Simulation summary

r2SCAN+U run on AuNiF6 (#148) finished: net magnetization = 0.1 μ_B/atom
HSE06 hybrid DFT run on PuSc2Tl3Se6 (#12) finished: theoretical minimum direct band gap = 1.56 eV
r2SCAN shifted to the HSE06 gap run on BiSr3LiO6 (#15) finished: static refractive index n(0) = 1.90, ion-clamped dielectric constant = 3.60, real part of the complex refractive index at 589 nm = 1.94, optical anisotropy Δn in the long-wavelength limit = 0.010, birefringence Δn at 589 nm = 0.012, Abbe no. = 28
r2SCAN+rVV10 run on C4H6N11NaO2 (#15) finished: H 1s electron count per atom (filled states) = 0.5, H 1s-band center vs. VBM (occupied states) = -7.10 eV
r2SCAN+U run on Co2OF3 (#12) finished: minimum cobalt–oxygen bond distance d_min = 1.74 Å, minimum cobalt–fluorine bond distance d_min = 1.99 Å
r2SCAN meta-GGA run on Al4CuPd2Y (#166) finished: reflectance at 450 nm = 44 %, reflectance at 550 nm = 50 %, reflectance at 633 nm = 53 %, reflectance at 650 nm = 55 %
r2SCAN meta-GGA run on Nb3WMn8 (P3m1) finished: plasma energy ħω_p = 1.61 eV, root mean square (RMS) electron velocity on the Fermi surface = 1.44 ×10⁵ m/s, ρ_0 × λ = 30.1 ×10⁻¹⁶ Ω m², minimum plasma energy ħω_p = 1.44 eV, largest principal plasma frequency = 1.89 eV, ρλ product along the best axis = 22.8 ×10⁻¹⁶ Ω m²
r2SCAN meta-GGA run on Cu2AgSiS4 (#121) finished: optical dielectric constant (real part, 633 nm) = 3.6, imaginary part of the dielectric constant at a wavelength of 633 nm = 0.64
r2SCAN meta-GGA run on BaCu2F8 (I422) finished: mean atomic volume = 16 Å³ per atom
r2SCAN+rVV10 run on PmTeCl (#129) finished: effective mass of electrons = 0.38 mₑ
r2SCAN meta-GGA run on Ni3SrGe2 (#194) finished: electronic DOS at the Fermi energy = 0.43 per eV per atom
r2SCAN meta-GGA run on CaGaSi (P-6m2) (remark: metallic, and in good metals electrons carry most of the heat) finished: Pugh's ductility index (B/G) = 1.39, v_l = 5.92 km s⁻¹, v_t = 3.59 km s⁻¹, mean sound speed = 3.97 km s⁻¹, θ_D = 425 K, amorphous limit of the lattice thermal conductivity = 0.95 W m⁻¹ K⁻¹
HSE06 hybrid DFT run on needle-like strontium hafnium selenide finished: theoretical band-gap energy = 0.9 eV
HSE06 hybrid DFT run on UNaRb2Cl6 (#14) finished: largest magnitude of the magnetisation integrated over one U-centred atomic sphere = 2.71 μ_B
r2SCAN meta-GGA run on Y3CBi (#65) finished: plasma energy ħω_p = 2.76 eV, root mean square (RMS) electron velocity on the Fermi surface = 3.73 ×10⁵ m/s, ρ_0 × λ = 25.4 ×10⁻¹⁶ Ω m², minimum plasma energy ħω_p = 2.25 eV, largest principal plasma frequency = 3.10 eV, ρλ product along the best axis = 20.4 ×10⁻¹⁶ Ω m²
r2SCAN meta-GGA run on Zn2CuPt2Ti2Mg (#115) finished: ρλ along the worst axis = 19.6 ×10⁻¹⁶ Ω m²
r2SCAN meta-GGA run on Ag2CoMg8 (#71) finished: electronic DOS at the Fermi energy = 0.35 per eV per atom
r2SCAN+U run on Ir2CuO6 (#136) finished: mean atomic volume = 10 Å³ per atom
r2SCAN+rVV10 run on TaHTeSe (#160) finished: H quadrupolar coupling constant C_Q (absolute value) = 0.044 MHz, highest nuclear quadrupole resonance frequency of hydrogen = 0.033 MHz, EFG tensor eigenvalue V_zz for Te = -6.17 ×10²¹ V/m², Te quadrupolar asymmetry parameter η_Q = 0.00, EFG tensor eigenvalue V_zz for Se = -2.15 ×10²¹ V/m², Se quadrupolar asymmetry parameter η_Q = 0.00
r2SCAN meta-GGA run on K3MoH8 (I-42m) finished: effective mass of electrons = 4.40 mₑ
HSE06 hybrid DFT run on Fe2LaBaO6 (#123) finished: largest magnitude of the magnetisation integrated over one Fe-centred atomic sphere = 3.79 μ_B, largest magnitude of the magnetisation integrated over one O-centred atomic sphere = 0.12 μ_B
r2SCAN meta-GGA run on Ga4InAg3La2 (#115) finished: La 5d electron count per atom (filled states) = 2.1, occupied La 5d band center relative to the Fermi level = -2.09 eV, La 4f electron count per atom (filled states) = 0.1, occupied La 4f band center relative to the Fermi level = -1.52 eV, Ag 4d electron count per atom (filled states) = 9.7, occupied Ag 4d band center relative to the Fermi level = -5.35 eV
r2SCAN+U run on RbVOF3 (Pbam) finished: elastic shear modulus = 18.6 GPa, tensile modulus = 47.5 GPa, Poisson coefficient = 0.28, calculated density = 3.61 g/cm^3, K = 31.5 GPa, universal anisotropy factor A_U = 2.0
HSE06 hybrid DFT run on RhNiRbBr6 (#149) finished: theoretical minimum direct band gap = 3.09 eV
r2SCAN meta-GGA run on Zn5Cu2Ni (#139) finished: ΔH_f = -0.1 eV per atom
r2SCAN+rVV10 run on CaSn2Sb (P4/mmm) finished: average Bader charge of Ca = 1.35 e, average Bader charge of Sn = -0.25 e, average Bader charge of Sb = -0.85 e
r2SCAN+rVV10 run on SnGaSr2As (#11) finished: mean atomic volume = 31 Å³ per atom
r2SCAN meta-GGA run on PbIrCsH6 (#156) finished: splitting of the top two valence bands = 0.72 eV
r2SCAN meta-GGA run on Cu9ZnAl2 (P4/mmm) finished: electronic DOS at the Fermi energy = 0.31 per eV per atom
r2SCAN+rVV10 run on CrCs2Se2S (#15) finished: mean atomic volume = 32 Å³ per atom
r2SCAN+U+rVV10 shifted to the HSE06 gap run on dimolybdenum pentoxide (#59) finished: refractive index along the a axis at 589 nm = 2.78, n (E ∥ b, λ = 589 nm) = 2.97, index of refraction for c-polarized light (589 nm) = 2.52
r2SCAN+U run on AlCrMoO6 (P42nm) finished: ΔH_f = -2.4 eV per atom